Simulation summary

Cu11Au7Si2 [C2], (001) surface by the study of adsorption in BEEF-vdW (on RPBE's structures) -> spread of the adsorption energy of H over BEEF-vdW's ensemble 0.11 eV, spread of the adsorption energy of O over BEEF-vdW's ensemble 0.33 eV, spread of the adsorption energy of H less that of O over BEEF-vdW's ensemble 0.36 eV
orthorhombic gallium arsenate [C222₁] by G₀W₀@r²SCAN (with r²SCAN's spin-orbit coupling added) -> calculated least direct gap by G0W0 with spin-orbit coupling 6.71 eV, calculated excess of the least direct gap over the band gap by G0W0 with spin-orbit coupling 0.00 eV
hexagonal Ac₃VO₇ [P6₃], Ac-site Sr by the study of a defect (r²SCAN, against HSE06's band edges, with one trapped carrier's self-interaction removed) -> dopant's formation energy in mid-gap 0.42 eV
monoclinic RhV₃S₄ [C2/m] by HSE06 -> calculated least direct gap 0.28 eV
tetragonal CoPd₂ [P4/nmm] by r²SCAN -> largest atomic moment 2.15 μB, magnetisation 0.72 T, size of the spin polarisation at Fermi level 63 %, lead of parallel spins over the best other order 5 meV per magnetic atom
trigonal Au₃Ti₆N₄ [P3m1] by r²SCAN -> magnetic moment 0.00 μB per atom
orthorhombic K₃LiMgAlSbAs₂ [Ibam] by HSE06 -> calculated band gap 1.76 eV
monoclinic AuIn₁₇Sb₆S₃₆ [Pm] by HSEsol -> calculated band gap with spin-orbit coupling 1.71 eV, density 4.84 g/cm³, energy above competing phases 45 meV/atom